DFT results

We ran r²SCAN on HSE06 geometries on V_Mg–Na_Mg in B1 MgO (charge -1, spin 1, about C2v symmetry, nucleus: Mg with 6 O at 2.02 to 2.16 Å, 2.02 Å from the atom with the most spin, mean of 2 alike) and found that its ²⁵Mg quadrupolar coupling constant CQ is 3.58 MHz and its atomic spin population (Voronoi partitioning) is -0.005 electrons.